With HSE06, we obtain for rhombohedral YPd4Cu2Si (space group R-3m) (biaxial ε∥ = +0.75%, (0001) plane) a calculated band gap of 0.0 eV. With r2SCAN+rVV10+SOC, we obtain for orthorhombic Pt3PbSb2 (space group Cmcm) a calculated band gap of 0.0 eV. With vdW-DF-cx, we obtain for tetragonal Al5N3P2 (space group I4/mmm) (cell parameters taken from Al5N3As2) a calculated band gap of 0.0 eV. With sX-LDA, we obtain for trigonal AlSbSiS (space group P3m1) (cell parameters taken from AlAsSiS) a calculated band gap of 0.0 eV.